DFT results

Ag₅PdSe₅ in C2/m by r2SCAN → imaginary part of the interband dielectric function at 3 eV 5.5, imaginary part of the interband dielectric function at 5 eV 7.5
K₈SrTe₆ in I-42m by r2SCAN+rVV10 → imaginary part of the interband dielectric function at 3 eV 0.33, imaginary part of the interband dielectric function at 5 eV 6.7
Sc3PdAl12 in P4/mmm by r2SCAN → imaginary part of the interband dielectric function at 0.5 eV 49, imaginary part of the interband dielectric function at 0.75 eV 38, imaginary part of the interband dielectric function at 1 eV 38, imaginary part of the interband dielectric function at 1.25 eV 43, imaginary part of the interband dielectric function at 1.5 eV 44, imaginary part of the interband dielectric function at 2 eV 32
YAu₈ in I4/mmm by r2SCAN → imaginary part of the interband dielectric function at 3 eV 7.1, imaginary part of the interband dielectric function at 5 eV 6.9
Ni₃IrSb₈ in P2/m by r2SCAN → imaginary part of the interband dielectric function at 3 eV 21, imaginary part of the interband dielectric function at 5 eV 8.4
ordered Y₃SiTe₁.₅Se₀.₅ in C2/m by r2SCAN+rVV10 → imaginary part of the interband dielectric function at 0.5 eV 11, imaginary part of the interband dielectric function at 0.75 eV 3.6, imaginary part of the interband dielectric function at 1 eV 2.3, imaginary part of the interband dielectric function at 1.25 eV 5.0, imaginary part of the interband dielectric function at 1.5 eV 8.6, imaginary part of the interband dielectric function at 2 eV 9.1
Y₂AgAu₃ in P-3m1 by r2SCAN → imaginary part of the interband dielectric function at 0.5 eV 125, imaginary part of the interband dielectric function at 0.75 eV 68, imaginary part of the interband dielectric function at 1 eV 30, imaginary part of the interband dielectric function at 1.25 eV 15, imaginary part of the interband dielectric function at 1.5 eV 12, imaginary part of the interband dielectric function at 2 eV 9.6
LaYSc₆ in P-6m2 by r2SCAN → imaginary part of the interband dielectric function at 3 eV 8.5, imaginary part of the interband dielectric function at 5 eV 5.0